DFT results

With r2SCANh, we obtain for double perovskite Ba2InSbO6 a calculated band gap E_g of 2.64 eV.

With G0W0 with spin-orbit coupling, we obtain for ordered Mg0.5Cd0.5SnP2 in I-4, No. 82 a calculated band gap E_g of 1.72 eV.

With the bands' velocities (r2SCAN, with PBEsol's spin-orbit correction), we obtain for Ta5Re3 in P4/mmm, No. 123 a r2SCAN plasma frequency of 5.03 eV.

With r2SCAN, we obtain for anticotunnite sodium sulphide a calculated Kane energy at the minimum direct band gap of 2.42 eV.

With r2SCAN, we obtain for CaBeO2 in I-42d, No. 122 an ε_∞ (r2SCAN) of 3.41.

With r2SCAN+rVV10 with independent particles and G0W0's gap, at long wavelengths, we obtain for Na2MgSnTe4 in C2, No. 5 a long-wavelength birefringence in the independent-particle approximation of 0.236 and a static refractive index in the independent-particle approximation of 2.53.

As measured, ZnGa2Te4 (I-4) has a band gap of 1.35 eV (defect chalcopyrite, 298 K, structure assignment uncertain). With DD-r2SCANH with spin-orbit coupling, we obtain for defect chalcopyrite ZnGa2Te4 in I-4 a calculated band gap E_g of 1.64 eV.

With r2SCAN+U, we obtain for Ni2Ge3O8 in R-3m, No. 166 a bulk modulus K of 132 GPa.

Calculations on A15 Zr3Au in Pm-3n with the Boltzmann equation for a metal (r2SCAN, scaled by Ziman's formula, with PBEsol's spin-orbit correction) yield a phonon-limited resistivity at 77 K from the Ziman formula (r2SCAN, including any spin-orbit correction) of 8.85 μΩ cm.

With r2SCAN, we obtain for kagome CoSn a shear modulus μ of 65 GPa and a Young's modulus E of 163 GPa.

With HSE06, we obtain for inverse spinel magnesium orthostannate in Imma, No. 74 a heat of formation of -2.33 eV atom⁻¹.

Calculations on orthorhombic copper germanate in Pmma, No. 51 with r2SCAN+U+rVV10 yield a largest local moment of 0.73 Bohr magnetons, a saturation magnetisation μ_0M_s of 0.00 T and a min(E_non-FM) − E_FM of -14 meV per magnetic atom.

Calculations on Sr3CuMnO6 in C2/c with r2SCAN+U yield a density of 5.46 g/cm^3 and an energy relative to the most stable decomposition products of 16 meV atom⁻¹.

With r2SCAN+rVV10, we obtain for Cd2CP2O6Cl2·5H2O in P-1, No. 2 a bulk modulus K of 29 GPa.

Calculations on GdSn in Cmcm, No. 63 with r2SCAN yield a shear modulus μ of 37 GPa and a Young's modulus E of 94 GPa.

With r2SCAN+rVV10, we obtain for a cubic dysprosia(111) slab a specific surface energy of 1.28 J/m2.